{"compound": "clean (001)-oriented monoclinic HfO2 surface", "system": "Cl atom (bonded to B) of intact adsorbed BCl3, surface concentration Γ = 0.95 nm⁻²", "method": "HSE06 ΔSCF on r2SCAN+rVV10 geometries", "remark": "not checked against measurements; the surface is metastable, as it has a lower form; at best metastable, as a reacted form is lower; a bond of the surface opens", "Cl 2p3/2 BE shift (reference: Cl attached to B in BCl3 vapor) [eV]": -1.93}
{"compound": "α-cristobalite SiO2(101) slab terminated by 2.4 Me3SiO and 2.4 OH groups per nm² of surface", "system": "Cl atom (bonded to Mo; accepting an H bond from O; one of 2 alike) of intact adsorbed MoCl5, surface concentration Γ = 0.61 nm⁻²", "method": "HSE06 ΔSCF on r2SCAN+rVV10 geometries", "remark": "not checked against measurements; one of several forms of this termination", "Cl 2p3/2 BE shift (reference: Cl attached to H in HCl vapor) [eV]": -3.62}
{"compound": "bare Rh(111) surface", "system": "Cl atom (bonded to 3 Rh of the surface) of the adsorbed product of the step WCl5 → WCl4* + Cl*, surface concentration Γ = 1.01 nm⁻²", "method": "r2SCAN ΔSCF on r2SCAN+rVV10 geometries", "remark": "not checked against measurements; the product may have lower forms", "Cl 2p3/2 binding energy shift relative to Cl bonded to H in gas-phase HCl (work function of the adsorbate-free surface added) [eV]": -3.72, "Cl 2p3/2 BE shift, initial-state part (adsorbate-free surface WF added, reference: Cl bonded to H in gas-phase HCl) [eV]": 0.96, "Cl 2p3/2 BE shift due to final-state effects, referenced to Cl bound to H in HCl vapor (WF of the adsorbate-free surface added to the BE) [eV]": -4.68}
{"compound": "bare Cu(111)", "system": "Cl atom (in Cl2MoO; bonded to Mo, and to Cu of the surface; one of 2 alike) of the adsorbed product of the step MoO2Cl2 → MoOCl2* + O*, coverage 1.14 per nm²", "method": "r2SCAN ΔSCF on r2SCAN+rVV10 geometries", "remark": "not checked against measurements; not fully relaxed in its magnetic state; the product may have lower forms", "Cl 2p3/2 binding energy shift relative to Cl bonded to Mo in gas-phase MoO2Cl2 (work function of the adsorbate-free surface added) [eV]": -2.93, "Cl 2p3/2 BE shift, initial-state part (adsorbate-free surface WF added, reference: Cl bonded to Mo in gas-phase MoO2Cl2) [eV]": -0.11, "Cl 2p3/2 BE shift due to final-state effects, referenced to Cl bound to Mo in MoO2Cl2 vapor (WF of the adsorbate-free surface added to the BE) [eV]": -2.82}